cubic BN, boron-site vanadium, charge 0, spin 1, about Td symmetry, nucleus: B with 4 N at 1.56 Å, 3.61 Å from the atom with the most spin, mean of 6 alike / HSE06 (remark: in a test radical the isotropic part was over 25% off the all-electron value) / isotropic ¹¹B hyperfine coupling a 0.12 MHz / axial ¹¹B hyperfine coupling b (A∥ = a + 2b) 0.57 MHz